DFT results

Calculations on BaZnOTe (P3m1) with r2SCAN+rVV10 yield an EFG Vzz (Te) of -16.2 ×10²¹ V/m² and an EFG asymmetry (Te) of 0.00.
With HSE06, we obtain for LaIrAs2 (Cmcm) a computed bandgap of 0.0 eV.
Calculations on orthorhombic ZrMo2O8 with r2SCAN shifted to the HSE06 gap yield an energy at which direct absorption first reaches 1 per micrometre of 4.87 eV, a computed absorption threshold measured from the band-gap energy of 0.24 eV, an energy at which direct absorption first reaches 10 per micrometre of 5.08 eV, an absorption coefficient at 589 nm from direct transitions of 0.00 per μm and an ideal PCE at 0.5 μm absorber thickness (direct transitions only) of 0.0 %.
With r2SCAN, we obtain for Ag5Zn3 (Cmmm) a ratio of absorption cross-section to particle volume for a small sphere suspended in water at wavelengths of 400 to 700 nm of 21 μm²/μm³ and a ratio of absorption cross-section to particle volume for a small sphere suspended in water at wavelengths of 700 to 1350 nm of 0.79 μm²/μm³.
Calculations on HfNi7P2 (I4/mmm) with r2SCAN yield an EFG Vzz (Hf) of 0.94 ×10²¹ V/m², an EFG asymmetry (Hf) of 0.00, a magnitude of the Hf quadrupole coupling constant of 76.7 MHz, a frequency of the uppermost Hf NQR line of 16.4 MHz, an EFG Vzz (P) of 2.14 ×10²¹ V/m² and an EFG asymmetry (P) of 0.00.
With HSE06, we obtain for Ni6Ir2Si (C2/m) a computed bandgap of 0.0 eV.
With r2SCAN+U, we obtain for chlorothionite (K2Cu(SO4)Cl2) an occupation n_3p per K atom of 6.0, a centroid of the occupied K 3p PDOS (E_VBM = 0) of -11.26 eV, an occupation n_3d per Cu atom of 9.3, a centroid of the occupied Cu 3d PDOS (E_VBM = 0) of -3.18 eV, an occupation n_3p per S atom of 1.2 and a centroid of the occupied S 3p PDOS (E_VBM = 0) of -6.33 eV.
Calculations on Mg3Ir4Ga4 (Immm) with r2SCAN yield a spectral reflectance R(λ) at 450 nm of 54 %, a spectral reflectance R(λ) at 550 nm of 56 %, a spectral reflectance R(λ) at 633 nm of 57 % and a spectral reflectance R(λ) at 650 nm of 57 %.
With r2SCAN, we obtain for Bi6Ti3WO18 (P1) an electron effective mass m* of 1.50 mₑ.
Calculations on MnHf(SO4)3 (R3c) with r2SCAN+U shifted to the HSE06 gap yield a static index of refraction (electronic only) of 1.59, an ion-clamped dielectric constant of 2.54, a 589 nm refractive index of 1.61, a long-wavelength Δn of 0.001, a birefringence at a wavelength of 589 nm of 0.001 and an Abbe number Vd of 55.
With r2SCAN shifted to the HSE06 gap, we obtain for Tl3PaF8 (Pm-3m) a static index of refraction (electronic only) of 1.77, an ion-clamped dielectric constant of 3.13, a 589 nm refractive index of 1.81, an Abbe number Vd of 26, an energy at which direct absorption first reaches 1 per micrometre of 4.48 eV and a computed absorption threshold measured from the band-gap energy of 0.07 eV.
Calculations on Ra2MnCl6 (P21/c) with r2SCAN+U+rVV10 yield a computed minimum vertical gap between the valence and conduction bands of 4.46 eV and a computed electronic band gap Eg with SOC included of 4.46 eV.
With r2SCAN, we obtain for Fe2IrPt9 (P4/mmm) a logarithmic volume derivative of the magnetic moment of 0.44 and a bulk modulus of 262 GPa.
With r2SCAN, we obtain for TaPd5Pt2 (Pbam) an occupation n_5d per Ta atom of 3.6, a tantalum 5d band centre (filled states only, Fermi level at zero) of -3.66 eV, an occupation n_4d per Pd atom of 9.3, a palladium 4d band centre (filled states only, Fermi level at zero) of -2.93 eV, an occupation n_5d per Pt atom of 9.0 and a platinum 5d band centre (filled states only, Fermi level at zero) of -3.37 eV.
Calculations on WFe2B (Cmcm) with r2SCAN yield a N(EF) of 0.42 per eV per atom.
Calculations on ScRuAl (Pnma) with r2SCAN yield an ε2^inter(3 eV) of 17 and an ε2^inter(5 eV) of 7.5.
With r2SCAN+rVV10, we obtain for Y6GaAs2 (P-62m) a shear modulus of elasticity of 39.8 GPa, an elastic modulus of 100 GPa, a Poisson's ratio ν of 0.26, a calculated density of 5.49 g/cm³, a bulk modulus of 68.3 GPa and an AU of 0.17.
Calculations on ScCu3 (Pm-3n) with r2SCAN yield an ε2^inter(0.5 eV) of 0.05, an ε2^inter(0.75 eV) of 0.76, an ε2^inter(1 eV) of 4.6, an ε2^inter(1.25 eV) of 13, an ε2^inter(1.5 eV) of 34 and an ε2^inter(2 eV) of 47.
With HSE06, we obtain for TlPbCeCl6 (P-31c) a computed minimum vertical gap between the valence and conduction bands of 4.83 eV.
Calculations on HfTiN (Pmn21) with r2SCAN yield a density of states at the Fermi energy including spin-orbit interaction of 0.44 per eV per atom and a cohesive energy with SOC of 6.52 eV atom⁻¹.
Calculations on NaPb2LaSe4 (P2/m) with HSE06 yield a computed bandgap of 1.9 eV.
With r2SCAN+rVV10, we obtain for Rb2KSbSe4 (I-42m) an energy separation between the two highest valence bands of 0.00 eV.
With r2SCAN, we obtain for Y2Au4Zn (C2/m) an elastic constant C46 of 6.6 GPa.
With r2SCAN, we obtain for Rh3Bi (Pm-3m) a shear modulus of elasticity of 94.3 GPa, an elastic modulus of 244 GPa, a Poisson's ratio ν of 0.30, a calculated density of 13.4 g/cm³, a bulk modulus of 201 GPa and an AU of 0.17.
With r2SCAN, we obtain for PtCu5Au6 (Immm) a nearest-neighbour bond length d(Cu–Au) of 2.65 Å and a nearest-neighbour bond length d(Pt–Cu) of 2.79 Å.
With r2SCAN, we obtain for MgGa6 (P4/mmm) a mean imaginary dielectric constant ε₂ due to interband transitions at wavelengths of 800 to 2500 nm of 64.
Calculations on Ag4CuCl5 (R3m) with r2SCAN+rVV10 yield a formation energy from the elements of -0.6 eV atom⁻¹.
With r2SCAN, we obtain for Na3Ce2PuS6 (C2/m) an electron m* (∥ b) of 21 mₑ.
Calculations on KCa2Cd2Sb3 (Pnma) with r2SCAN+rVV10 yield an occupation n_5p per Sb atom of 4.8 and a centroid of the occupied Sb 5p PDOS (E_VBM = 0) of -2.09 eV.
With r2SCAN+rVV10, we obtain for C28H30MnN6O8S2 (P-1) an occupation n_2p per N atom of 3.2, a centroid of the occupied N 2p PDOS (E_VBM = 0) of -5.12 eV, an occupation n_1s per H atom of 0.6, a centroid of the occupied H 1s PDOS (E_VBM = 0) of -6.54 eV, an occupation n_3d per Mn atom of 5.2 and a centroid of the occupied Mn 3d PDOS (E_VBM = 0) of -1.82 eV.
Calculations on SrCe(PO4)2 (C2/m) with r2SCAN shifted to the HSE06 gap yield an energy at which direct absorption first reaches 1 per micrometre of 3.26 eV, a computed absorption threshold measured from the band-gap energy of 0.16 eV, an energy at which direct absorption first reaches 10 per micrometre of 3.38 eV, an absorption coefficient at 589 nm from direct transitions of 0.00 per μm and an ideal PCE at 0.5 μm absorber thickness (direct transitions only) of 2.5 %.
With r2SCAN, we obtain for HfPt6Zn5 (Cmmm) a spectral reflectance R(λ) at 450 nm of 52 %, a spectral reflectance R(λ) at 550 nm of 52 %, a spectral reflectance R(λ) at 633 nm of 52 % and a spectral reflectance R(λ) at 650 nm of 52 %.